Calculated properties

Ca2TiGeP4 (I-4)
functional: PET-OMAD-S (machine-learned potential)
remark: without LO-TO splitting
top optical phonon: 401 cm⁻¹